| crystal | symmetry | system | functional | remark | isotropic ⁹⁹Tc hyperfine coupling a [MHz] | axial ⁹⁹Tc hyperfine coupling b (A∥ = a + 2b) [MHz] |
|---|---|---|---|---|---|---|
| bixbyite In₂O₃ | #206 | Tc-for-In substitution, charge +1, spin 3/2, on the In site with 6 O at a mean 2.18 Å, about S6 symmetry, nucleus: Tc with 6 O at 2.04 Å, part of the defect and with the most spin | PBEsol on HSE06 geometries | transition-metal guests' couplings missed their lab check; the orbital term is left out, and may be large | -181 | 6.60 |